Calculated properties

AgI (space group P63/mmc, hexagonal) / r2SCAN, of the electrons alone, at long wavelengths / optical anisotropy Δn 0.011 / refractive index (RI) 2.550; vs measured: AgI (iodyrite, P63mc): size of the birefringence 0.01 (single crystal, at 589 nm); AgI (phase not stated): refractive index 2.21 (at 589 nm)
K8Li6Be6GeF30 (space group P3, trigonal) / r2SCAN, of the electrons alone, at long wavelengths / optical anisotropy Δn 0.011 / refractive index (RI) 1.310
HgBr (space group I4/mmm, tetragonal) / r2SCAN, of the electrons alone / optical anisotropy Δn 0.742 / refractive index (RI) 2.412; vs measured: refractive index 2.98 (β, tetragonal, along c)
KNaCl2 (space group Imma) / r2SCAN, of the electrons alone, at long wavelengths / optical anisotropy Δn 0.004 / refractive index (RI) 1.533